With r2SCAN, we obtain for a cubic Ho$_5$Mg$_{24}$(110) slab (space group No. 217) (top layer 2 Mg, then HoMg$_2$) a surface energy of 0.8 J/m2.